HISS gives oxygen vacancy with incorporated nitrogen near the interface between amorphous SiO2 and the amorphous InGaZnO4 beneath it (a-InGaZnO4 side of interface 2, d = 3.1 Å) (remark: one site in one model; not checked against measurements) a binding energy of N relative to a free N atom (positive if bound), charge state +1 before and after binding of 3.13 eV, a binding energy of N relative to a free N atom (positive if bound), charge state 0 before and after binding of 3.83 eV and a binding energy of N relative to a free N atom (positive if bound), Fermi level at the CBM of amorphous InGaZnO4 of 4.87 eV.
HSE06 hybrid DFT predicts that an O vacancy with added N near the interface of amorphous HfO2 on amorphous In3GaZn2O8 (0.5 Å into the amorphous In3GaZn2O8 from interface 2) (remark: one site in one model; the defect moves or rebonds away from this site; a lower structure may be missing; not checked against measurements) has an energy required to remove the N atom to a free atom, with the Fermi level at the VBM of amorphous In3GaZn2O8 of 6.44 eV and an energy gain on capture of a free N atom (positive if bound), Fermi level at the centre of the a-In3GaZn2O8 gap of 3.04 eV.